Computed values

* zircon (O4SiZr), (110) surface, 9.4 Å thin film: DFT-PBE EA 3.53 eV
* I2N2TiZr [#25], sheet, 1L: DFT-PBE (remark: doubtful) EA 4.95 eV
* KAlMo2O8 [P-3m1], (10-10) surface, 4.9 Å film: DFT-PBEsol EA 5.85 eV
* Si2N2O, (110) film, about 9 Å thick, with Sb for the outermost N: PW91 EA 4.14 eV
* AlGa4N3P2 (11-20) [#160], 6.8 Å thin film: DFT (LDA) EA 4.24 eV
* Ag2BaS4Sn (010) [#23], 7.1 Å thin film: HSEsol EA 3.75 eV
* NaCaLaI6 [P312], (11-20) surface, 15.9 Å film: DFT-PBE EA 3.88 eV
* TaVO5 [P21/m], (010) surface, 5.6 Å film: DFT-PBE EA 4.85 eV
* GaInPSb (11-20) [#156], 6.3 Å thin film: DFT (LDA) EA 4.78 eV
* corundum-type In2S3 (0001), 8.8 Å thin film: DFT-PBEsol EA 5.09 eV
* Cd2HgS2Se (010) [#8], 4.1 Å thin film: DFT-r2SCAN EA 3.93 eV
* AlGaIn2P4 (010) [#8], 10.0 Å thin film: r²SCAN+D4 EA 4.21 eV